Simulation summary

Cd2P2O7 (space group P-1, triclinic)
functional: DD-RSH-CAM
calculated widest DOS gap near the Fermi level E_F: 7.008 eV
calculated occupied-unoccupied gap: 7.008 eV

CaAg2SnS4 (space group I-42m, tetragonal), phosphorus dopant on a sulfur site (P_S), 1 out of 16
functional: HSE06
remark: doubtful: a missing or small moment may come from starting with too little spin, or none
calculated widest DOS gap near the Fermi level E_F: 1.467 eV
calculated occupied-unoccupied gap: 0.000 eV

Sr2OTe (space group Cmcm, orthorhombic)
functional: HSE06
calculated widest DOS gap near the Fermi level E_F: 2.290 eV
calculated occupied-unoccupied gap: 2.290 eV

AgAlS2 (space group P3m1), W substituting for Ag, 1 in 9
functional: DD-r2SCANH
calculated widest DOS gap near the Fermi level E_F: 1.292 eV
calculated occupied-unoccupied gap: 1.292 eV
total spin magnetic moment of the cell: 5 μB
highest spin moment of any atom: 2.582 μB
lab value: undoped AgAlS2 (chalcopyrite, I-42d): band gap = 3.13 eV

MgCdHg6S8 (space group P-42m), Br substituting for S (next to 1 Cd and 3 Hg), 1 in 16
functional: HSE06
calculated widest DOS gap near the Fermi level E_F: 0.984 eV
calculated occupied-unoccupied gap: 0.000 eV

MgCd4Te5 (space group R3m, rhombohedral), arsenic dopant on a tellurium site (As_Te) (site 5 of 5), 1 out of 20
functional: HSE06
calculated widest DOS gap near the Fermi level E_F: 1.585 eV
calculated occupied-unoccupied gap: 0.000 eV

Ba2CdPoO6 (space group Fm-3m, cubic), arsenic dopant on a polonium site (As_Po), 1 out of 4
functional: HSE06
calculated widest DOS gap near the Fermi level E_F: 1.270 eV
calculated occupied-unoccupied gap: 0.752 eV
total spin magnetic moment of the cell: 1 μB
highest spin moment of any atom: 0.155 μB

Ga7AlSb8 (space group R3m, rhombohedral)
functional: HSE06
calculated widest DOS gap near the Fermi level E_F: 0.845 eV
calculated occupied-unoccupied gap: 0.845 eV

Rb2NiAs2 (space group Cmcm, orthorhombic), neutral rubidium vacancy defect (Vac_Rb) (16-fold site), 30 atoms per supercell
functional: r2SCAN0
remark: doubtful
calculated widest DOS gap near the Fermi level E_F: 2.115 eV

K2SiP2 (space group Ibam, orthorhombic), cesium dopant on a potassium site (Cs_K), 1 out of 12
functional: M08-HX
calculated widest DOS gap near the Fermi level E_F: 3.737 eV
calculated occupied-unoccupied gap: 3.737 eV

LiAuP2 (space group C2/m, monoclinic), antimony dopant on a phosphorus site (Sb_P), 8.33% Sb-doped
functional: HSE06
calculated widest DOS gap near the Fermi level E_F: 0.734 eV
calculated occupied-unoccupied gap: 0.734 eV

BeTe (space group R-3m, rhombohedral)
functional: TM
calculated widest DOS gap near the Fermi level E_F: 1.841 eV
calculated occupied-unoccupied gap: 1.841 eV
lab value: BeTe (F-43m): band gap = 2.8 eV (indirect)